HSE gives Au3AlO4 [P-1] a computed Eg^dir of 1.55 eV. r2SCAN+U predicts that rhombohedral CrVO3 [R32] has a ρ_calc of 5.04 g/cm^3 and an energy above the convex hull of competing phases of 13 meV/atom. r²SCAN predicts that Au3IrOF4 [P-1] (remark: the magnetic order is undecided) has a magnetic moment of 0.1 Bohr magnetons per atom. r2SCAN+U predicts that rhombohedral Lu4Co3RuO14 [R-3m] has an E_f of -2.4 eV/atom. r2SCAN+rVV10 gives trigonal VSb2Se6 [P-31m] an E_f of -0.4 eV/atom. r2SCAN+U predicts that the (101) surface of orthorhombic Cd2MnO4 [Pbam] has a specific surface energy of 1.1 J/m^2. r²SCAN predicts that tetragonal MgMnSn [P4/nmm] has a magnetic moment of 0.0 Bohr magnetons per atom. r2SCAN+U gives Cu3FeGaRh3O9 [P3m1] an E_f of -1.2 eV/atom. r2SCAN+D4 gives triclinic C16H2O6N16Se18S2 [P-1] an average volume per atom of 18 Å³/atom. r²SCAN predicts that hexagonal HfCo3B2 [P6/mmm] has a bulk modulus B of 273 GPa. r²SCAN gives orthorhombic Na2Cu3O4 [Pnma] (remark: the magnetic order is undecided) a magnetic moment of 0.1 Bohr magnetons per atom. r2SCAN+rVV10 gives CrPoI [F-43m] a ρ_calc of 6.91 g/cm^3, an energy above the convex hull of competing phases of -31 meV/atom and an atomization energy per atom of 2.97 eV/atom. r²SCAN gives monoclinic CaBe(CO3)2 [C2/c] a ρ_calc of 2.76 g/cm^3, an energy above the convex hull of competing phases of 17 meV/atom and an atomization energy per atom of 6.02 eV/atom. a photovoltaic cell's simulation (drift-diffusion, with HSE06's gap and AMSET on r2SCAN's bands) predicts that orthorhombic Cu2SiSeS2 [Imm2] has an optical-to-electrical conversion efficiency under 520 nm laser irradiation of 26.1 %, a fill factor (FF) under a 520 nm laser of 80 %, an Isc per watt of incident laser power at 520 nm of 409 mA/W and a PV cell open circuit voltage under laser light (λ = 520 nm) of 0.80 V. r2SCAN+rVV10 predicts that monoclinic Cu2HgBeO5 [P21/c] has a ρ_calc of 6.47 g/cm^3, an energy above the convex hull of competing phases of 75 meV/atom and an atomization energy per atom of 4.09 eV/atom. HSE predicts that rhombohedral Li6LaAs3 [R3m] has a computed VBM–CBM gap of 1.6 eV. r²SCAN gives monoclinic Sc3ZrN4 [P2/c] a magnetic moment of 0.0 Bohr magnetons per atom. r2SCAN+rVV10 gives tetragonal Ti3Mn2 [I4/mmm] a magnetic moment of 0.1 Bohr magnetons per atom. r²SCAN gives ZnMoN2 [P63/mmc] an E_f of -0.4 eV/atom. r2SCAN+rVV10 predicts that tetragonal MgBe2WN4 [I-42m] has a ρ_calc of 5.77 g/cm^3, an energy above the convex hull of competing phases of 144 meV/atom and an atomization energy per atom of 5.60 eV/atom. r2SCAN+rVV10 predicts that monoclinic Ti2O3(SO4) [C2/m] has a computed VBM–CBM gap of 2.6 eV. r2SCAN+rVV10 predicts that monoclinic IrTa2O7 [P21/c] has a magnetic moment of 0.0 Bohr magnetons per atom. r2SCAN+U+rVV10 predicts that monoclinic SnVO2 [P21/c] has an E_f of -1.9 eV/atom. r2SCAN+rVV10 gives La2Th2Pu [I4/mmm] a maximum atomic magnetic moment μ_max of 5.95 μ_B, a magnetization of 0.48 T, an absolute value of the spin polarization at EF of 46 % and a min(E_non-FM) − EFM of 104.1 meV per magnetic atom. r²SCAN predicts that orthorhombic SrYO(BO3) [Pnma] has a ρ_calc of 4.36 g/cm^3 and an atomization energy per atom of 6.70 eV/atom. r²SCAN predicts that ThScIr2 [Fm-3m] has a ρ_calc of 13.67 g/cm^3, an atomization energy per atom of 6.88 eV/atom and a DOS at the Fermi level of 0.511 per eV per atom. r²SCAN predicts that PtTi2O6 [Pnc2] has a computed VBM–CBM gap of 1.4 eV. r2SCAN+U+rVV10 gives orthorhombic VSbO4Se [P21212] (remark: the magnetic order is undecided) a maximum atomic magnetic moment μ_max of 1.56 μ_B, a magnetization of 0.23 T and a min(E_non-FM) − EFM of 0.0 meV per magnetic atom. LDA gives MnTa19Nb4S16 [Pm] a maximum atomic magnetic moment μ_max of 1.62 μ_B, a magnetization of 0.00 T, an absolute value of the spin polarization at EF of 0.00 % and a min(E_non-FM) − EFM of -8 meV per magnetic atom. GGA-PBEsol predicts that the (10-13) surface of hexagonal NbWFe4 [P63mc] has a specific surface energy of 3.4 J/m^2. r²SCAN gives the (10-11) surface of hexagonal Hf3SiC2 [P63/mmc] a specific surface energy of 2.3 J/m^2. r2SCAN+rVV10 predicts that monoclinic Bi2MnSnS6 [P21] has an E_f of -0.6 eV/atom.